Q: What does AFQMC on cohesion (against r2SCAN) give for scandium borate (Cmcm)?
A: The auxiliary-field quantum Monte Carlo correction to the cohesive energy is -0.08 eV per atom.